Simulation summary

The reaction OctSH → C8H17S* + H* (by S-H scission; OctSH = 1-octanethiol) on amorphous HfO2 film surface with an areal OH density of 6.7/nm² (A = 2.39 nm² per cell) was studied in HSE06-D3(BJ)//r2SCAN+rVV10 (remark: not checked against measurements; one patch of a glass that a learned potential made; the product is barely a minimum), where its reaction energy (from the separated reactants to the adsorbed products) equals -1.41 eV.